First-principles data

LaAuSn (P63mc), (11-20) surface, 7.1 Å film by PBEsol → WF 3.81 eV
V8Pt (I4/mmm), (101) surface, 5.7 Å film by r2SCAN → WF 3.83 eV
Pd2AsTe(11-20) surface (P-6m2, No. 187), 4.0 Å film by HSE06 (remark: doubtful) → WF 4.78 eV
SrLa2(110) surface (I4/mmm, No. 139), 5.3 Å film by PBEsol → WF 2.83 eV
OsOF3 (Cmcm, No. 63), atomically thin sheet, 2 layers by rev-vdW-DF2 → WF 7.93 eV
η-AuSn4(010) surface (Ccce, No. 68), 11.8 Å film by HSEsol → WF 4.13 eV
V2Te3 (C2/m, No. 12), atomically thin sheet, 2 layers by BEEF-vdW → WF 4.81 eV
Y4RuNi3(110) surface (P4/mmm, No. 123), 4.7 Å film by HSE06 → WF 2.94 eV